DFT results

When an O atom (bonded to 1 Ga and 2 Zn; 2.54 Å from the defect) at interstitial H (charge +1; as a hydroxyl; nearest metals Ga at 2.3 Å, In at 2.6 Å, Ga at 2.6 Å, Zn at 2.7 Å and Ga at 2.9 Å) in InGaZnO4 (amorphous) is calculated with r2SCAN (remark: not checked against measurements; a learned potential made the glass; without the cell's charged background, about 0.2 eV higher per unit of positive charge; with the core hole its sign may differ), the O 1s BE shift (initial state only) vs. mean O BE of the defect-free film is -0.25 eV and the initial-state O 1s core-level binding energy shift relative to the same atom in the defect-free structure is 0.03 eV.